Simulation summary

[DFT (PBEsol)] Sc4CoCu3 (space group P4/mmm), -2.4% biaxial strain in the (001) plane: mean atomic volume = 15.8 Å^3/atom
[TASK] ordered ZnS0.625Se0.25Te0.125 (space group P3m1): calculated smallest direct gap = 1.616 eV
[HSE06 hybrid DFT] CsPH (space group C2/m): mean atomic volume = 28.3 Å^3/atom
[DFT-LDA] Ag2RuFeO8 (space group I-4): calculated band gap = 0.00 eV
[HSE06 hybrid DFT] Zr4AsSe5 (space group C2/m), biaxial ε∥ = -1.2%, (001) plane: mean atomic volume = 23.1 Å^3/atom
[r2SCAN+D3(BJ)] ordered W0.5Mo0.5S1.25Te0.75 (space group P3m1), uniaxially strained by -2.4% along [11-20]: average transverse strain = 0.432 %
[SevenNet-l3i5 (machine-learned potential)] CoRhSr2Si2 (space group P-4m2): ΔHf = -0.65 eV/atom
[HSE06 hybrid DFT] VTa2HfO8 (space group C222), 3 GPa: total magnetic moment per atom = 0.24 μB/atom
[PET-OMat-S (machine-learned potential)] Sc2CoAl4Ge2 (space group I4/mmm): mean atomic volume = 17.1 Å^3/atom
[r2SCAN+D3(BJ)] SiSe2 (space group P63/mmc) (remark: doubtful: it relaxed to a cell whose proportions differ from the given one's by over 8%): N(E) within ~0.2 eV of EF = 0.273 states/eV per atom, relative energy vs. the C2221 polymorph = 397.5 meV/atom
[PBEsol+DMFT] VHfF6 (space group Fm-3m): calculated band gap = 4.20 eV
[OFR2] FeMn3Hf2 (space group R-3m): total magnetic moment per atom = 0.60 μB/atom